Calculations on Ga2PtMgBa (Imm2) with r2SCAN yield a CIE L* of 83, an a* (CIELAB colour) of -3, a CIE 1976 b* coordinate of 12 and a CIELAB chroma C* of 12. With r2SCAN, we obtain for BaCaAg10 (Pmmm) a barium 5p occupation number per atom of 6.0, a DOS-weighted average of E − E_F over occupied Ba 5p states of -14.15 eV, a silver 4d occupation number per atom of 9.9 and a DOS-weighted average of E − E_F over occupied Ag 4d states of -4.91 eV. Calculations on Fe(BC4N4)2·2H2O (I-42d) with r2SCAN+rVV10 yield an average partial charge on iron by Bader partitioning of 1.62 e, an average partial charge on boron by Bader partitioning of 2.13 e, an average partial charge on carbon by Bader partitioning of 0.60 e, an average partial charge on oxygen by Bader partitioning of -1.28 e, an average partial charge on nitrogen by Bader partitioning of -1.34 e and an average partial charge on hydrogen by Bader partitioning of 0.65 e. Calculations on GaZnCuNi (P4mm) with r2SCAN yield a principal component of the electric field gradient at the gallium site of -0.64 ×10²¹ V/m², an EFG asymmetry parameter η at the Ga site of 0.00, a Ga quadrupolar coupling constant C_Q (absolute value) of 2.66 MHz and a highest pure quadrupole resonance frequency of gallium of 1.33 MHz.